Calculated properties

AlTi2C (#194), Pt diffusing by the vacancy mechanism, substituting for Al, as a complex with a vacant Al site
functional: optB86b-vdW on r²SCAN geometries
remark: not checked against measurements; activation energies built on it missed their lab check
migration barrier (within the (001) plane): 0.87 eV
top of the highest hop in which the guest moves (above the lowest guest-vacancy pair): 0.23 eV

a single V adatom on Cu(111)
functional: transition-state theory on RPBE with r²SCAN+rVV10's prefactor
remark: the same calculation in r2SCAN+rVV10 missed its lab check on barriers; only a scale, as the barrier is under 3 kT
rate per path of hopping in the easiest direction (25 °C): 6.5e+11 s⁻¹
rate per path of hopping in the easiest direction (100 °C): 8e+11 s⁻¹
rate per path of hopping in the easiest direction (250 °C): 1e+12 s⁻¹
rate per path of hopping in the easiest direction (400 °C): 1.1e+12 s⁻¹

Ti on the W sublattice in 2D Janus WSSe (2H, free-standing monolayer)
functional: rev-vdW-DF2
remark: not checked against measurements
formation energy when neutral (from hcp Ti and bcc W): -0.52 eV

amorphous La2Si2O7 network, reaction Si-O + HCl → Si-Cl + H-O of one molecule with one Si-O bond, at one 1.63 Å bond picked for a low product, with the attacked Si bonded to 4 O, and the leaving O to 1 Si and 3 La at angles of 86°, 89° and 155° to the bond, in the product
functional: r²SCAN+rVV10
remark: a learned potential made the glass; other bonds change too; the molecule falls apart with no barrier
Bader charge of the attacked Si: 3.16 e
Bader charge of the leaving O: -1.32 e
Bader charge of the molecule's Cl: -0.79 e
Bader charge of the transferred H: 0.59 e

A-type lanthanum(III) oxide, N-Y pair (N(O)–Y(La)), charge 0, spin 1/2, on the O site with 6 La at a mean 2.73 Å, about Cs symmetry, nucleus: La with 6 O at 2.35 to 2.73 Å and 1 N at 2.87 Å, 2.87 Å from the atom with the most spin
functional: r²SCAN on HSE06 geometries
remark: the isotropic part lacks core polarization
isotropic ¹³⁹La hyperfine coupling a: -15.3 MHz
axial ¹³⁹La hyperfine coupling b (A∥ = a + 2b): 2.77 MHz

the reaction Ru(dmbd)(CO)3* → Ru(CH3C(CH)C(CH2)CH3)(CO)3* + H* on Ru(10-15) precovered with 11.8 H per nm², 1.69 nm² cell, dmbd: 2,3-dimethylbutadiene
functional: RPBE//rev-vdW-DF2
energy of the transition state relative to the gas-phase reactant: 1.48 eV

4H-SiC(0001), with one OH on each top Si atom, reaction O-H* + AlMe3 → O-AlMe2* + CH4 (first ligand exchange), A_cell = 0.98 nm²
functional: HSE06-D3(BJ)//r²SCAN+rVV10 with a CCSD(T) cluster correction
remark: r2SCAN+rVV10 missed its lab check on barriers; a lower path may exist; on the hexagonally stacked one of this polytype's two terraces
activation barrier (from the adsorbed state): 0.65 eV
transition-state energy (relative to the separated reactants): -0.16 eV
reverse barrier (from the adsorbed products): 2.53 eV
overall barrier (largest rise from any state to a later one, desorption included): 0.65 eV

cubic yttrium(III) oxide (#206), N atom occupying an O lattice site (N(O)), net spin moment: 1 μB for charge +4, 2 μB for charge +3, metastable defect configuration for charge +3
functional: DD-r²SCAN
remark: it has rearranged away from the named sites; one charge is never the lowest (negative U); such values missed their lab check
emission width at 0 K (electron capture at charge +4): 0.50 eV

the reaction Ti(CH3)2Cp2(g) + 2 SiH3CH3(g) → TiSi2(s) + 2 CpH(g) + 4 CH4(g)
functional: CCSD(T) with measured sublimation enthalpies and rev-vdW-DF2's formation energy of the solid
reaction enthalpy at 298 K: -1.83 eV

a-InGaZnO4 (low density, 4.75 g/cc), Ga atom (bonded to 4 O; 3.62 Å from the defect) at an O vacancy (charge +2; the missing O was bonded to 3 In and 1 Ga; nearest metals In at 2.0 Å, In at 2.2 Å, Ga at 2.4 Å, In at 2.8 Å and Zn at 3.6 Å)
functional: DFT (r2SCAN)
remark: such values missed their lab check; a learned potential made the glass; includes a lasting rearrangement of the glass
quadrupole coupling C_Q of ⁷¹Ga: -21.7 MHz
field-gradient asymmetry η: 0.62

gas-phase DEA reaction GeCl3(OSiH3) + e⁻ → GeCl2(OSiH3) + Cl⁻
functional: CCSD(T)//ωB97X-D3(BJ)
remark: not checked against measurements
thermochemical threshold energy at 0 K: 0.42 eV

PdCu (#221), under uniaxial tension along [111], all other stress components relaxed
functional: DFT-PBEsol
remark: past the first instability in r2SCAN
true tensile stress (at 10% tensile strain): 15.6 GPa
true tensile stress (at 12.5% tensile strain): 17.2 GPa
true tensile stress (at 15% tensile strain): 18.1 GPa
true tensile stress (at 17.5% tensile strain): 18.6 GPa
true tensile stress (at 20% tensile strain): 18.7 GPa
true tensile stress (at 22.5% tensile strain): 18.6 GPa